Calculated properties

Task: estimate the ωB97M-V//ωB97X-D3(BJ) result for gaseous RhCp(NCMe) (name: (acetonitrile)(cyclopentadienyl)rhodium).
Answer: ΔE for cation relaxation from the neutral equilibrium structure to a rearranged structure -1.65 eV and ΔE for anion relaxation from the neutral equilibrium structure -0.36 eV

Task: estimate the ωB97M-V//ωB97X-D3(BJ) result for gaseous Co(acac)(C4H6) (name: (acetylacetonato)(butadiene)cobalt) (remark: spin-contaminated; a ground state's spin is unsure).
Answer: energy change on structural relaxation of the cation after vertical ionization -0.61 eV

Task: estimate the ωB97M-V//ωB97X-D3(BJ) result for gaseous Co(CO)(NO)(PMe3) (name: carbonyl(nitrosyl)(trimethylphosphine)cobalt) (remark: spin-contaminated).
Answer: energy change on structural relaxation of the cation after vertical ionization -0.43 eV and ΔE for anion relaxation from the neutral equilibrium structure -0.35 eV

Task: estimate the ωB97M-V//ωB97X-D3(BJ) result for gaseous Sc(OAc)3 (name: tris(acetato)scandium).
Answer: ΔE for cation relaxation from the neutral equilibrium structure to a rearranged structure -1.12 eV

Q: What does ωB97M-V//ωB97X-D3(BJ) give for gaseous ZrH(vinyl)3 (name: hydridotrivinylzirconium)?
A: The ΔE for cation relaxation from the neutral equilibrium structure to a rearranged structure is -3.40 eV.

Q: What does ωB97M-V//ωB97X-D3(BJ) give for gaseous LaH(OEt)2 (name: diethoxohydridolanthanum)?
A: The ΔE for cation relaxation from the neutral equilibrium structure to a rearranged structure is -1.66 eV and the ΔE for anion relaxation from the neutral equilibrium structure is -0.03 eV.

Q: What does ωB97M-V//ωB97X-D3(BJ) give for gaseous CoEt(CO)4 (name: tetracarbonyl(ethyl)cobalt)?
A: The energy change on structural relaxation of the cation after vertical ionization is -0.87 eV.

Q: What does ωB97M-V//ωB97X-D3(BJ) give for gaseous MgCp(OtBu) (name: (tert-butoxo)(cyclopentadienyl)magnesium)?
A: The energy change on structural relaxation of the cation after vertical ionization is -0.37 eV.